Simulation summary

[GGA-PBEsol] yttrium nickel borocarbide in I4/mmm: density of states within about 0.4 eV of the Fermi level = 0.390 states/eV per atom
[BLYP] ordered GaP0.5Sb0.5 in P3m1, Si(Ga) (next to 3 P and 1 Sb), 1-in-18 replacement: density of states within about 0.4 eV of the Fermi level = 0.151 states/eV per atom
[GGA-PBEsol] TaSiC2 in P3m1: density of states within about 0.4 eV of the Fermi level = 0.317 states/eV per atom
[GGA-PBE] ordered PtSi0.75Ge0.25 in Pm, Bi(Si) (site 3 of 3), 16.7% Bi-doped, at a (001) biaxial strain of -3% (ordered structure's axes): density of states within about 0.4 eV of the Fermi level = 0.378 states/eV per atom
[GGA-PBE] Ta2NbC3 in I4/mmm, neutral Nb-on-Ta antisite, 30-atom cell: density of states within about 0.4 eV of the Fermi level = 0.316 states/eV per atom
[r2SCAN+rVV10] PtNiSi2 in P4mm: density of states within about 0.4 eV of the Fermi level = 0.229 states/eV per atom
[DFT-LDA] NbW3Se8 in Pmm2, Se(W)⁰ (site 1 of 3), periodic cell with 24 atoms: density of states within about 0.4 eV of the Fermi level = 0.437 states/eV per atom
[vdW-DF-cx] NbWS2Se2 in P-6m2: density of states within about 0.4 eV of the Fermi level = 0.401 states/eV per atom
[r²SCAN] Ti3W3C5 in Cm: density of states within about 0.4 eV of the Fermi level = 0.341 states/eV per atom
[DFT-LDA] titanium(III) nitride in I4/mmm, V(Ti)⁰, 32-atom simulation cell, -4.5% equibiaxial strain parallel to (001): density of states within about 0.4 eV of the Fermi level = 0.362 states/eV per atom
[GGA-PBEsol] ordered W0.5Mo0.5Al5 in P312, Zn(Al) (site 2 of 5), 1-in-30 replacement: density of states within about 0.4 eV of the Fermi level = 0.206 states/eV per atom
[GGA-PBE] Mn3FeRu2As3 in Amm2: density of states within about 0.4 eV of the Fermi level = 0.565 states/eV per atom, spin polarisation near the Fermi level = -32.64 %, largest spin moment on one atom = 3.338 μB
[GGA-PBEsol] TaNbRu3Co3 in P4mm: density of states within about 0.4 eV of the Fermi level = 1.103 states/eV per atom
[RPBE] BaSiGe in I41md: density of states within about 0.4 eV of the Fermi level = 0.347 states/eV per atom
[DFT-LDA] RbAgF3 in Pm-3m: density of states within about 0.4 eV of the Fermi level = 0.254 states/eV per atom
[GGA-PBE] TaTi3Si4 in Pmmm: density of states within about 0.4 eV of the Fermi level = 0.602 states/eV per atom
[r²SCAN] PdAu in R-3m, O(i)⁰, biaxial ε_∥ = +0.8% in (0001) ({111} in cubic indices), 32 atoms/cell: density of states within about 0.4 eV of the Fermi level = 0.556 states/eV per atom
[LAK] ordered NiSi0.75Ge0.25 in Pm: density of states within about 0.4 eV of the Fermi level = 0.263 states/eV per atom
[GGA-PBE] silver indium ditelluride in R3m: density of states within about 0.4 eV of the Fermi level = 0.221 states/eV per atom
[r²SCAN] WIrO4 in I41md, Ir(W)⁰, periodic cell with 24 atoms: density of states within about 0.4 eV of the Fermi level = 0.364 states/eV per atom
[GGA-PBE] TaRuCoAl in P4mm: density of states within about 0.4 eV of the Fermi level = 0.605 states/eV per atom
[GGA-PBE] Cd4Mg2S3Se3 in P-3m1, V(Se)⁰ (site 2 of 2), periodic cell with 36 atoms (remark: doubtful: the average over energy may be far from the value at the Fermi level itself, and can even change the other way): density of states within about 0.4 eV of the Fermi level = 0.084 states/eV per atom
[rev-vdW-DF2] Mn4Ru2SiGe in P-4m2 (remark: doubtful): density of states within about 0.4 eV of the Fermi level = 0.513 states/eV per atom, largest spin moment on one atom = 2.596 μB
[GGA-PBEsol] Mo3CrN4 in P-6m2, V(Cr)⁰, periodic cell with 32 atoms: density of states within about 0.4 eV of the Fermi level = 0.448 states/eV per atom